DD-PBE0 on HSE06 geometries predicts that the H interstitial next to a vacancy on the O sublattice in hexagonal lanthanum(III) oxide (charge -3, spin 1, on the O site with 4 La at a mean 2.39 Å, about C3v symmetry, nucleus: La with 7 O at 2.37 to 2.79 Å, 3.87 Å from the atom with the most spin, mean of 3 alike) (remark: hardly checked against measurements for such a metal; not fully relaxed; the orbital term is left out, and may be large; the isotropic part lacks core polarization) has an isotropic hyperfine constant a_iso of ¹³⁹La of -0.10 MHz and a lanthanum-139 axial hyperfine parameter b (with A∥ = a + 2b) of 1.55 MHz. DFT-HSE06 gives a Zn-on-Al substitution next to a La-on-Al substitution in α-aluminium oxide (charge 0, spin 1/2, about C1 symmetry, nucleus: La with 10 O at 2.14 to 3.00 Å, part of the defect, 4.12 Å from the atom with the most spin) (remark: the isotropic part lacks core polarization) an isotropic hyperfine constant a_iso of ¹³⁹La of 54.6 MHz and a lanthanum-139 axial hyperfine parameter b (with A∥ = a + 2b) of 41.9 MHz. DFT-HSE06 gives a Ta-on-Hf substitution next to a La-on-Hf substitution in HfZrO4 (hafnium zirconate) [#7] (polar orthorhombic phase, Hf and Zr in alternate (001) planes, charge +1, spin 1/2, about C1 symmetry, nucleus: La with 8 O at 2.29 to 2.96 Å, part of the defect, 2.32 Å from the atom with the most spin) (remark: a lower, rearranged state exists; the isotropic part lacks core polarization) an isotropic hyperfine constant a_iso of ¹³⁹La of 112 MHz and a lanthanum-139 axial hyperfine parameter b (with A∥ = a + 2b) of 47.7 MHz. r²SCAN on HSE06 geometries gives a La-on-Hf substitution next to a F-on-O substitution in zircon-type hafnium orthosilicate (charge -1, spin 1/2, about Cs symmetry, nucleus: La with 7 O at 2.31 to 2.46 Å and 1 F at 2.42 Å, part of the defect, 4.18 Å from the atom with the most spin) (remark: this charge is never the stable one; the isotropic part lacks core polarization) an isotropic hyperfine constant a_iso of ¹³⁹La of 0.18 MHz and a lanthanum-139 axial hyperfine parameter b (with A∥ = a + 2b) of 0.05 MHz. DD-PBE0 on HSE06 geometries predicts that the Li interstitial next to a La-on-Hf substitution in baddeleyite-type hafnium dioxide (charge +1, spin 1/2, about C1 symmetry, nucleus: La with 7 O at 2.23 to 2.47 Å, part of the defect, 4.44 Å from the atom with the most spin) (remark: the isotropic part lacks core polarization) has an isotropic hyperfine constant a_iso of ¹³⁹La of 63.9 MHz and a lanthanum-139 axial hyperfine parameter b (with A∥ = a + 2b) of 21.0 MHz. PBEsol on HSE06 geometries predicts that a N-on-O substitution next to a La-on-Zr substitution in m-zirconium oxide (charge -1, spin 1/2, on the O site with 4 Zr at a mean 2.21 Å, about C1 symmetry, nucleus: La with 6 O at 2.24 to 2.46 Å and 1 N at 2.44 Å, part of the defect, 2.44 Å from the atom with the most spin) (remark: this charge is never the stable one; the isotropic part lacks core polarization) has an isotropic hyperfine constant a_iso of ¹³⁹La of 93.4 MHz and a lanthanum-139 axial hyperfine parameter b (with A∥ = a + 2b) of 78.0 MHz.